DFT results

Compound; Case; Functional; Remark; Vacancy-mediated migration barrier into an adjacent Zr vacancy [eV]
Y_Zr in a-Zr41Si11N48; averaged over the different sites; r²SCAN; "not checked against measurements; a learned potential made the glass; some hops don't start from their lowest state; sites were chosen for an easy hop of the host's atom"; 1.43